Computed values

Task: estimate the r²SCAN result for a neutral vanadium-on-Ta antisite in VNb₄TaN₆ (space group R3) (48 atoms per supercell).
Answer: average DOS within approximately ±0.4 eV of the Fermi level 0.225 states/eV per atom

Task: estimate the GGA-PBEsol result for GaLiSe₂ (space group I4̄2d).
Answer: compression modulus 39 GPa

Task: estimate the vdW-DF-C09 result for a (110)-cut slab of ZnPdLa₃ (approximately 10 Å thick, indexed in the ordered unit cell, with Y on the outermost La sites).
Answer: average DOS within approximately ±0.2 eV of the Fermi level 0.934 states/eV per atom

Q: What does HSE give for a (100) slab of Ir₂Hf₂Ca (space group I4/mmm) (6.6-Å-thick slab)?
A: The work function φ is 3.70 eV.

Q: What does GGA-PBEsol give for a (010) slab of ordered Cd₀.₂Hg₀.₈S (space group Cm) (6.2-Å-thick slab)?
A: The calculated Eg is 1.00 eV.

Task: estimate the GGA-PBEsol result for a Mg atom occupying an In lattice site (Mg_In) in Bi₂In₂Cu (space group C2/c) (1-in-12 replacement).
Answer: substitutional energy -0.27 eV

Task: estimate the HSE result for a neutral vacancy on the Cu sublattice (V_Cu) in CuAu₃Ba₂ (space group Fmmm) (36 atoms per supercell).
Answer: average DOS within approximately ±0.4 eV of the Fermi level 0.319 states/eV per atom

Q: What does DFT-LDA give for Se substituting for Te (site 1 of 3) in Zn7S4Te3 (space group R3m) (1 in 9) (remark: doubtful: it includes the strain energy of another functional's geometry)?
A: The substitutional energy is -0.82 eV.

Q: What does DFT-LDA give for Ba5NbN4F2 (space group Amm2)?
A: The average DOS within approximately ±0.4 eV of the Fermi level is 0.232 states/eV per atom.

Task: estimate the SCAN+rVV10 result for a sheet of MnS2 (space group P-3m1) (1 layer).
Answer: ionization energy 5.98 eV

Q: What does r2SCAN+SOC give for CuRh₆Mg₅ (space group Immm) (remark: doubtful: it includes the strain energy of another functional's geometry)?
A: The heat of formation is -0.35 eV atom⁻¹.

Q: What does GW (G0W0@PBEsol) give for BiTeO₄ (space group Cc)?
A: The calculated largest spacing between adjacent energy levels near the Fermi level is 3.876 eV and the calculated occupied-unoccupied gap is 3.876 eV.

Task: estimate the r²SCAN result for a (110) slab of SnVTi₂ (space group P4/mmm) (9.3-Å-thick slab) (remark: doubtful: it includes the strain energy of another functional's geometry).
Answer: surface energy σ 1.68 J m-2

Task: estimate the HSE result for CsF₂ (space group I4/mmm).
Answer: average DOS within approximately ±0.4 eV of the Fermi level 0.453 states/eV per atom

Task: estimate the GGA-PBEsol result for Ni₂Pt₅Co₂Fe (space group P4/mmm).
Answer: atomic volume 13.0 Å³/atom

Task: estimate the r²SCAN result for a (010) slab of ordered In₀.₄Ga₀.₆P₀.₄Sb₀.₆ (space group Cm) (4.2-Å-thick slab).
Answer: surface energy σ 0.44 J m-2

Q: What does HSE give for AgSc₅Se₆S₂ (space group R3m)?
A: The heat of formation is -1.78 eV atom⁻¹.

Q: What does HSE give for Mn substituting for V in Ti4VN4 (space group I4/m) (1 in 4) (remark: doubtful: it includes the strain energy of another functional's geometry)?
A: The substitutional energy is 1.44 eV.

Q: What does GGA-PBEsol give for a (010) slab of SnZnPSb (space group Cc) (8.4-Å-thick slab)?
A: The calculated direct gap Eg,dir is 0.789 eV.

Q: What does HSE give for the (010) surface of IrSn4 (space group Ccce) (11.5 Å film)?
A: The work function φ is 4.48 eV.

Q: What does GGA-PBEsol give for CdSn3Te4 (space group P4/mmm)?
A: The average DOS within approximately ±0.2 eV of the Fermi level is 0.188 states/eV per atom, the GH is 23.36 GPa, the E_VRH is 60.44 GPa, the c11 is 77.20 GPa, the c12 is 51.03 GPa and the c13 is 18.08 GPa.

Q: What does HSE give for BaN₆ (space group P2₁/m) (remark: doubtful)?
A: The heat of formation is -0.10 eV atom⁻¹.
When it is measured, the formation enthalpy is -22 kJ/mol.

Task: estimate the r²SCAN result for a neutral Cd vacancy (site 1 of 3) in Cd3HgZn4S8 (space group Pm) (32-atom cell).
Answer: average outward displacement of the defect's nearest neighbors -0.137 angstrom and maximum host-atom displacement 0.269 angstrom

Q: What does HSE give for a neutral vacancy on the O sublattice (v_O) (site 5 of 5) in MnVCa₂O₇ (space group Cm) (33 atoms per supercell)?
A: The calculated largest spacing between adjacent energy levels near the Fermi level is 2.838 eV, the calculated occupied-unoccupied gap is 2.838 eV, the net spin magnetisation per cell is 8 μ_B and the largest local spin magnetic moment μ_spin is 2.492 μ_B.